Calculated properties

| formula | space group | theory | density of states within about 0.2 eV of the Fermi energy [states/eV per atom] |
|---|---|---|---|
| BaRu2Sb2 | I4/mmm | PBEsol+SOC | 0.387 |